Computed values

crystal & system & functional & remark & result \\
\hline
the gas-phase dissociation HfF4(PH3) → HfF4 + PH3 & - & B2GP-PLYP-D3(BJ)//ωB97X-D3(BJ) & not checked against measurements & bond dissociation energy at 0 K 0.50 eV \\
rutile TiO$_2$ & B-for-O substitution (B$_\text{O}$) & r2SCAN with HSE06 band edges & a further charge may be stable & highest stable charge 5 e; lowest stable charge 3 e \\
amorphous In-Ga-Zn-O (In:Ga:Zn = 2:1:2) & In atom (bonded to 5 O at 2.05 to 2.31 Å), no defects, quench #1 & DFT (r2SCAN) & such values missed their lab check, which had only other elements; a learned potential made the glass & quadrupole coupling C_Q of ¹¹⁵In -118 MHz; field-gradient asymmetry η 0.53 \\
Cl_Si in RhSi(011) (MnP type, Si termination, depth 4.2 Å) & lattice parameters b < a < c & rev-vdW-DF2 & - & height of Cl above the clean surface's top atoms -4.17 Å; displacement of Cl from the lattice site 0.21 Å; distance from Cl to the nearest Rh 2.45 Å; distance from Cl to the nearest Si 2.87 Å; Bader charge of Cl -0.43 e; largest displacement of a host atom 0.38 Å \\